Formula; Space group; System; Method; Remark; Result
RhZn15; P312, trigonal; neutral boron interstitial (B_i), periodic cell with 48 atoms; HSEsol; -; average DOS within approximately ±0.4 eV of the Fermi level 0.179 states/eV per atom
GaInSrZn2; I4mm, tetragonal; neutral zinc monovacancy (VZn), periodic cell with 25 atoms; SOGGA; -; average DOS within approximately ±0.4 eV of the Fermi level 0.416 states/eV per atom
BiCuSr; P4/nmm, tetragonal; -; r2SCAN; -; average DOS within approximately ±0.4 eV of the Fermi level 0.124 states/eV per atom
ZrCr2Al4; I4/mmm; neutral Zr-on-Al antisite, 28-atom cell; r2SCAN; -; average DOS within approximately ±0.4 eV of the Fermi level 0.663 states/eV per atom
ordered Hf0.625Ti0.375C; Cm, monoclinic; -; HISS; -; average DOS within approximately ±0.4 eV of the Fermi level 0.089 states/eV per atom
Ti3Pt2Zn; Pmma; V substituting for Ti (next to 4 Pt, 4 Ti and 4 Zn), 1 in 12; HSE06; -; "average DOS within approximately ±0.4 eV of the Fermi level 0.361 states/eV per atom; spin polarisation near the Fermi level 9.69 %; maximum spin magnetic moment on a single atom 2.244 μB"
Ru2RhCo2Al5; Pm; -; WC; -; average DOS within approximately ±0.4 eV of the Fermi level 0.521 states/eV per atom
HfNiZn11; P-1, triclinic; neutral zinc monovacancy (VZn) (next to 1 Hf, 1 Ni and 12 Zn), periodic cell with 26 atoms; vdW-DF2; -; average DOS within approximately ±0.4 eV of the Fermi level 0.369 states/eV per atom
CN2Nb3; R32, rhombohedral; tantalum replacing niobium (TaNb) (site 1 of 2), 1 in every 24 substituted; rev-vdW-DF2; -; average DOS within approximately ±0.4 eV of the Fermi level 0.360 states/eV per atom
CoTi4Zn3; P4/mmm, tetragonal; neutral cobalt antisite on the zinc site (CoZn) (next to 8 Ti and 6 Zn), periodic cell with 32 atoms; r2SCAN+rVV10; doubtful: the cells may be in different spin or electronic states, so their differences needn't come from the stated change; "average DOS within approximately ±0.4 eV of the Fermi level 0.676 states/eV per atom; total spin moment ms of the cell 6.322 μB"
Hf2Sb3Sn; P-4m2, tetragonal; neutral antimony monovacancy (VSb) (5-fold site), periodic cell with 24 atoms; HSE12s; -; average DOS within approximately ±0.4 eV of the Fermi level 0.278 states/eV per atom
PdPt3Se8; R-3m, rhombohedral; -; rev-vdW-DF2; -; average DOS within approximately ±0.4 eV of the Fermi level 0.196 states/eV per atom
AsGa4N2P; Cm, monoclinic; neutral nitrogen antisite on the phosphorus site (NP), periodic cell with 32 atoms; HSE06; -; average DOS within approximately ±0.4 eV of the Fermi level 0.052 states/eV per atom
Hf7TiC6N2; Cm; -; HSE06; -; average DOS within approximately ±0.4 eV of the Fermi level 0.118 states/eV per atom
Sr3La3Si4; C2; -; HSE06; -; average DOS within approximately ±0.4 eV of the Fermi level 0.481 states/eV per atom
Au2Nb2V; I4/mmm, tetragonal; neutral vanadium antisite on the gold site, periodic cell with 25 atoms; r2SCAN+SOC; -; average DOS within approximately ±0.4 eV of the Fermi level 0.812 states/eV per atom